Calculations on ZnN (F-43m) with SCAN yield a computed energy band gap of 0.00 eV.
Calculations on Ti2LiAl3 (Cmmm) (on the lattice of Ti2ZnAl3) with HSE06 yield a computed energy band gap of 0.00 eV.
With HSE06, we obtain for BeSiP₂ (No. 122) a computed energy band gap of 1.87 eV.
With rSCAN, we obtain for rock-salt CdS (under biaxial strain of +1% in the (110) plane, other dimensions fixed) a computed energy band gap of 0.53 eV. Experiment gives unstrained CdS (hexagonal, P63mc) a band gap of 2.53 eV.